Calculated properties

## hydrogen interstitial (H_i) in amorphous In-W oxide with In:W = 5:1
DD-PBE0 results
remark: a learned potential made the glass; not checked against measurements; single trapped electrons weren't searched, and may be lower in hybrids
sample-to-sample spread (1σ) in the +1/-1 transition level, with each charge at its most stable site and only the hydride form at charge -1: 0.09 eV
standard deviation over samples of the +1/-1 transition level, between each charge's most stable site: 0.12 eV

## hydrogen interstitial (H_i) in amorphous In-Mg oxide with In:Mg = 5:1
HSE06 (relaxed in HSE06) results
remark: a learned potential made the glass; not checked against measurements; the RPA puts such levels lower in energy
sample-to-sample spread (1σ) in the +1/-1 transition level, with each charge at its most stable site and only the hydride form at charge -1: 0.10 eV

## hydrogen interstitial (H_i) in a-In-Si-Zn-O with In:Si:Zn = 3:1:2
HISS results
remark: a learned potential made the glass; not checked against measurements; some of its traps are shallow in r2SCAN, and may ionise in a larger cell
standard deviation over samples of the +1/-1 transition level, between each charge's most stable site: 0.19 eV